DFT results

compound	space group	system	theory	remark	result	measured
tetragonal BaCaAg₄Ge₄	P4/nmm	2/2 SL	PET-MAD-S 1.6 (machine-learned potential)	-	compression modulus 67 GPa	-
tetragonal NbMoWAl	P4/mmm	2/2 SL	LDA	-	calculated band-gap energy 0.00 eV	-
tetragonal KNaPo	P4/nmm	-	sX-LDA	-	median of the energy distribution of optical transitions 4.254 eV	-
orthorhombic Fe₄Co₂SiGe	Pmn2₁	2/2 SL	LDA	-	average DOS within approximately ±0.4 eV of the Fermi level 0.767 states/eV per atom; spin polarisation of the electronic states near the Fermi level -11.33 %; maximum site-projected spin moment 2.566 μ_B	-
hexagonal CaRu₂Ni₃	P6/mmm	-	PBEsol	-	calculated band-gap energy 0.00 eV	-
tetragonal Ni₃Pt	I4/mmm	-	HSE06	-	net magnetic moment μ 0.77 Bohr magnetons per atom	Ni0.75Pt0.25 (alloy): saturation moment per atom 0.44 μB
ZrTiNi2Pd2	Cmm2	2 + 2 superlattice	TM	doubtful: it includes the strain energy of another functional's geometry	ΔHf -0.44 eV per atom	-
monoclinic Ti₂AlInN	P2/m	1/1 SL	LDA	-	average DOS within approximately ±0.4 eV of the Fermi level 0.534 states/eV per atom	-
PbAt₂	-	2D slab, bilayer, 0° twist, At atop Pb	rVV10	-	electron affinity χ 4.16 eV	-
tetragonal Zr₈NiPtAlGa	P422	1/1 SL	PBEsol	-	ΔHf -0.48 eV per atom	-
cubic Y₃HfO	Pm-3m	-	r²SCAN	-	calculated band-gap energy 0.00 eV	-
orthorhombic Ti₄MnCr	Cmme	2/2 SL	WC	-	average DOS within approximately ±0.4 eV of the Fermi level 1.448 states/eV per atom; spin polarisation of the electronic states near the Fermi level -7.15 %; maximum site-projected spin moment 1.307 μ_B	-